| Compound | Symmetry | Theory | Result |
|---|---|---|---|
| W5SiB2 | I4/mcm | r2SCAN | C11 534 GPa; C12 195 GPa; C13 241 GPa; C33 487 GPa; C44 199 GPa; C66 143 GPa |
| NiRuP6 | C2/m | r2SCAN | C46 0.4 GPa |
| scheelite-type RbIO4 | - | r2SCAN | C16 -4.1 GPa |
| Hf2MnAl3 | R-3m | r2SCAN | C11 251 GPa; C12 50.2 GPa; C13 59.3 GPa; C33 249 GPa; C44 100 GPa; C14 0.0 GPa |
| TbNi2Si2 | I4/mmm | r2SCAN | C11 255 GPa; C12 75.1 GPa; C13 106 GPa; C33 238 GPa; C44 92.2 GPa; C66 61.2 GPa |
| Sc2CuSi3 | Fmmm | r2SCAN | C11 145 GPa; C12 49.4 GPa; C13 50.4 GPa; C22 260 GPa; C23 99.5 GPa; C33 265 GPa |
| Y3InO | C2/c | r2SCAN | C44 41.4 GPa; C55 16.2 GPa; C66 36.4 GPa; C15 8.2 GPa; C25 15.5 GPa; C35 -11.9 GPa |
| ZnP3O9 | Cc | r2SCAN | C44 27.1 GPa; C55 27.1 GPa; C66 39.6 GPa; C15 -7.4 GPa; C25 0.2 GPa; C35 -8.3 GPa |
| ScFeB4 | Pbam | r2SCAN | C11 555 GPa; C12 124 GPa; C13 93.4 GPa; C22 553 GPa; C23 98.8 GPa; C33 442 GPa |
| Hf6CN5 | C2/m | r2SCAN | C44 203 GPa; C55 201 GPa; C66 175 GPa; C15 -35.9 GPa; C25 39.0 GPa; C35 0.9 GPa |
| Zr3Rh2PdZnIn2 | Amm2 | r2SCAN | C44 48.2 GPa; C55 70.5 GPa; C66 64.9 GPa |
| In2S3 | C2/m | r2SCAN | C44 13.6 GPa; C55 22.2 GPa; C66 33.7 GPa; C15 -5.0 GPa; C25 6.5 GPa; C35 1.4 GPa |
| TiCu3Al | Cmcm | r2SCAN | C44 92.3 GPa; C55 28.9 GPa; C66 114 GPa |
| BaSn | I41/amd | r2SCAN | C11 50.6 GPa; C12 18.5 GPa; C13 15.5 GPa; C33 50.9 GPa; C44 12.2 GPa; C66 28.4 GPa |
| Ba2Sm2Fe4O11 | Cmmm | r2SCAN+U | C44 78.9 GPa; C55 120 GPa; C66 73.2 GPa |
| Ba3MnRu2O9 | P-3m1 | r2SCAN+U | C11 256 GPa; C12 93.8 GPa; C13 84.1 GPa; C33 261 GPa; C44 69.4 GPa; C14 12.8 GPa |
| Sr2ZnAsN | P21/m | r2SCAN | C44 34.6 GPa; C55 30.8 GPa; C66 36.4 GPa; C15 4.5 GPa; C25 1.6 GPa; C35 7.3 GPa |
| FeGa2S4 | I-4 | r2SCAN | C11 59.8 GPa; C12 43.0 GPa; C13 38.6 GPa; C33 70.0 GPa; C44 40.1 GPa; C66 33.3 GPa |
| V2IrPd3 | Pmm2 | r2SCAN | C11 361 GPa; C12 162 GPa; C13 92.2 GPa; C22 290 GPa; C23 197 GPa; C33 300 GPa |
| Y2RuO6 | P21/c | r2SCAN | C44 68.5 GPa; C55 43.4 GPa; C66 61.1 GPa; C15 -17.1 GPa; C25 1.5 GPa; C35 -12.0 GPa |
| MoO3 | P63/m | r2SCAN | C11 50.7 GPa; C12 12.6 GPa; C13 30.2 GPa; C33 206 GPa; C44 27.6 GPa |
| Ba4FeTaO8 | Cmmm | r2SCAN+U | C11 202 GPa; C12 77.1 GPa; C13 52.2 GPa; C22 185 GPa; C23 76.2 GPa; C33 202 GPa |
| Mn2GaC MAX phase | - | r2SCAN | C11 292 GPa; C12 75.7 GPa; C13 113 GPa; C33 301 GPa; C44 92.6 GPa |
| La2RuAg | P2/m | r2SCAN | C11 82.7 GPa; C12 36.6 GPa; C13 42.1 GPa; C22 102 GPa; C23 60.8 GPa; C33 86.9 GPa |